First-principles data

1. Ti3Al (trititanium aluminide) (space group #139), Zn substitutional on Al, 1-in-9 replacement: TM electronic density of states near the Fermi level (within about 0.4 eV) 1.070 states/eV per atom
2. CrS5SeTa2 (space group #8): HSE06+D3(BJ) calculated E_gap 0.0 eV
3. Ca8Y(001) (space group #139), slab thickness = 8.2 Å: HSE06 (remark: doubtful: it includes the strain energy of another functional's geometry) surface formation energy 0.5 J/m^2
4. Ga2STe, sheet: r²SCAN lattice parameter a 3.871 Å, b 6.621 Å, separation of the outermost nuclei along the surface normal 5.176 Å
5. CuNi3SbSn2(010) (space group #8), slab thickness = 8.0 Å: HSE06 (remark: doubtful: it includes the strain energy of another functional's geometry) surface formation energy 1.3 J/m^2
6. HfPd4Se5Te5 (space group #156), neutral Se vacancy defect (site 1 of 5), 45-atom supercell, elemental reference states: HSE06 (remark: doubtful: it includes the strain energy of another functional's geometry) formation energy E_f 0.4 eV
7. GeMnY, (001) film, thickness: approx. 14 Å, indexing: ordered cell, substitution: La for outermost Y: PBEsol electronic density of states near the Fermi level (within about 0.2 eV) 0.643 states/eV per atom, spin polarization ratio near the Fermi energy -54.95 %, largest single-site spin moment (m_max) 2.127 μ_B
8. PtSe3TeV (space group #6), sheet, number of layers: 1: r²SCAN+D3(BJ) calculated E_gap 0.0 eV
9. CSi15 (space group #35), neutral Cu at an interstitial site, 32-atom supercell, Si-rich conditions: PBEsol formation energy E_f 1.0 eV
10. Se6TaTiZr (space group #146), sheet, number of layers: 1: MGGAC (remark: doubtful) electronic density of states near the Fermi level (within about 0.2 eV) 0.460 states/eV per atom
11. Pt4Si4Ti3 (space group #71): HISS electronic density of states near the Fermi level (within about 0.4 eV) 0.191 states/eV per atom
12. Cr9CoIr2 (space group Immm): r²SCAN (remark: doubtful: it relaxed to a cell whose proportions differ from the given one's by over 8%) electronic density of states near the Fermi level (within about 0.4 eV) 0.790 states/eV per atom, spin polarization ratio near the Fermi energy 49.26 %, largest single-site spin moment (m_max) 2.891 μ_B, mixing enthalpy with respect to Immm Cr3Ir and Immm Cr3Co -136.9 meV atom⁻¹
13. Mo3S9SeW2, N substitutional on S (site 8 of 9) in a sheet, with 5.56% nitrogen: HSE06 (remark: doubtful) net magnetic moment of the simulation cell (spin only) 0.000 μ_B, largest single-site spin moment (m_max) 0.000 μ_B
14. Ni2B (dinickel boride) (space group #140), Ag substitutional on Ni, 1-in-16 replacement: HSE12s electronic density of states near the Fermi level (within about 0.4 eV) 0.344 states/eV per atom
15. Hf3S4SeTe (space group #8), Sb substitutional on Se, 1-in-4 replacement: rVV10 electronic density of states near the Fermi level (within about 0.4 eV) 0.203 states/eV per atom
16. AuIn3Ti4(110) (space group #123), slab thickness = 8.3 Å: r²SCAN electronic density of states near the Fermi level (within about 0.2 eV) 1.220 states/eV per atom
17. MgPb4S5 (space group #71), neutral S vacancy defect (site 3 of 3), 30-atom supercell, elemental reference states: SevenNet-l3i5 (machine-learned potential) formation energy E_f 1.7 eV
18. C2Ge3Si4Sn (space group #44): PET-MAD-S 1.6 (machine-learned potential) average volume per atom 17 Å³ per atom
19. Nb3N2 (space group R-3c), (10-11) surface, 8.7 Å film: TM (remark: doubtful: it includes the strain energy of another functional's geometry) surface formation energy 2.8 J/m^2
20. La2Rh3AlSi4 (space group P-4m2), neutral Rh vacancy (5-fold site), 30-atom cell: PBEsol electronic density of states near the Fermi level (within about 0.4 eV) 0.514 states/eV per atom
21. HfZrBi (space group I4mm), (110) surface, 10.6 Å film: r²SCAN surface formation energy 1.3 J/m^2
22. Pd5ScTe (space group #123), Se substitutional on Te, 1-in-4 replacement: HSEsol electronic density of states near the Fermi level (within about 0.4 eV) 0.254 states/eV per atom
23. TiS (titanium monosulfide) (space group #194), Br substitutional on S, 1-in-18 replacement: HSE06 substitution energy 2.5 eV
24. Zr3In, (0001) film, about 10 Å thick, with Pb for the outermost In: v2-sregTM calculated E_gap 0.0 eV
25. ScHf2TaC4 (space group P2/m): HSEsol electronic density of states near the Fermi level (within about 0.4 eV) 0.107 states/eV per atom
26. YScIr (space group P-62m): vdW-DF-C09 (remark: doubtful: it includes the strain energy of another functional's geometry) formation energy from the elements -0.8 eV atom⁻¹
27. KRb3S2 (space group #115), Bi substitutional on S, 1-in-8 replacement: PBEsol+D3(BJ) net magnetic moment of the simulation cell (spin only) 1.001 μ_B
28. Pt2Si2Zn (space group #12): MACE-MPA-0 (machine-learned potential) formation energy from the elements -0.5 eV atom⁻¹
29. NbPt9Zr2 (space group #123), Fe substitutional on Pt (site 2 of 4), 1-in-18 replacement: r²SCAN substitution energy 1.6 eV
30. FSeZn(100) (space group #5), slab thickness = 13.6 Å: PBEsol calculated direct band gap 0.983 eV
31. OII-hafnium oxide, Fe substitutional on Hf, 1-in-8 replacement: SOGGA11 substitution energy 8.3 eV
32. Ta4NiPt (space group I422): BLYP electronic density of states near the Fermi level (within about 0.4 eV) 0.882 states/eV per atom, mixing enthalpy with respect to I4/mcm Ta2Ni and I4/mcm Ta2Pt -2.657 meV atom⁻¹